Calculated properties

According to r2SCAN+rVV10, an unsupported (-111) nanosheet comprising 6 cationic layers of m-HfO2 (P21/c) (bare, doped with 1 Ba for Hf and 1 O vacancy per 44 Å² cell, dopants in the middle layers) (remark: not checked against measurements) has a solution energy (taking up rock-salt BaO and giving off monoclinic HfO2) of 2.178 eV per Ba and a magnitude of the change in the vacuum-level step ΔE_vac due to doping of 0.37 eV.